Simulation summary

barium metasilicate (BaSiO3) (C2/c, monoclinic) | r2SCAN | energy separation ΔE to the next valence band: 0.00 eV
La4O2Sb3Sr2 (I4/mmm, tetragonal) | r2SCAN+rVV10 | La–O nearest-neighbor distance: 2.50 Å | Sr–O nearest-neighbor distance: 2.54 Å | La–Sb nearest-neighbor distance: 3.27 Å | Sr–Sb nearest-neighbor distance: 3.40 Å
Cu5Zn (C2/m, monoclinic) | r2SCAN | density of states at the Fermi energy: 0.28 per eV per atom
CuGaICl3 (P1) | r2SCAN+rVV10 | cell volume per atom: 27 Å³ per atom